Calculated properties

crystal, case, method, remark, quadrupole interaction constant C_Q of the ⁷¹Ga nucleus [MHz]
amorphous InGaZnO4 (cooled at 270 K/ps), "Ga atom (bonded to 5 O at 1.81 to 2.14 Å), defect-free, quenched sample 5", r²SCAN with semicore states, such values missed their lab check; a learned potential made the glass, -26.6